DFT results

Compound  Space group  Method  Atomic volume [Å³/atom]
SnGeO4  I-4m2, #119  rigid-ion Morse (force field)  11.7
MgCdSeS  Cm, #8  LDA  25.0